DFT results

r2SCAN run on Sr₃Ga₃TaSi₂O₁₄ in P321 finished: field gradient Vzz (Sr) = 2.73 ×10²¹ V/m², field gradient's asymmetry (Sr) = 0.53, quadrupole coupling size (Sr) = 20.2 MHz, highest NQR line (Sr) = 3.28 MHz, field gradient Vzz (Ga) = -6.11 ×10²¹ V/m², field gradient's asymmetry (Ga) = 0.01
r2SCAN run on Y₃Rh₂Cu in P-3m1 finished: states at the Fermi level = 0.47 per eV per atom
r2SCAN run on ZnInON in Pmc2₁ finished: mean Bader basin volume (Zn) = 11.3 Å³, mean Bader basin volume (In) = 15.0 Å³, mean Bader basin volume (O) = 14.1 Å³, mean Bader basin volume (N) = 14.8 Å³
r2SCAN run on Na4MnN3 in C2/c finished: field gradient Vzz (Mn) = 9.75 ×10²¹ V/m², field gradient's asymmetry (Mn) = 0.22, quadrupole coupling size (Mn) = 77.8 MHz, highest NQR line (Mn) = 23.1 MHz
r2SCAN+rVV10 run on NO3Br in P212121 finished: field gradient Vzz (N) = 1.59 ×10²¹ V/m², field gradient's asymmetry (N) = 0.84, quadrupole coupling size (N) = 0.788 MHz, highest NQR line (N) = 0.757 MHz, field gradient Vzz (Br) = 145 ×10²¹ V/m², field gradient's asymmetry (Br) = 0.02
r2SCAN+rVV10 run on CoPd₃Te₈ in C2/m finished: states at the Fermi level = 0.35 per eV per atom
r2SCAN+rVV10 run on La4BiSb2Se in P2/m finished: states at the Fermi level per eV per atom of its element (Se 4p) = 0.039
r2SCAN+rVV10 run on C₆H₁₃Cl₂NO in P-1 finished: bulk over shear modulus = 2.13, longitudinal sound speed = 3.81 km/s, transverse sound speed = 2.05 km/s, mean sound speed = 2.29 km/s, Debye temperature = 325 K, minimum lattice thermal conductivity = 1.0 W/(m K)